Simulation summary

K2MoBr6 in I4/m by r²SCAN+U+rVV10 => mean Bader charge on potassium atoms 0.87 e, mean Bader charge on molybdenum atoms 1.72 e, mean Bader charge on bromine atoms -0.58 e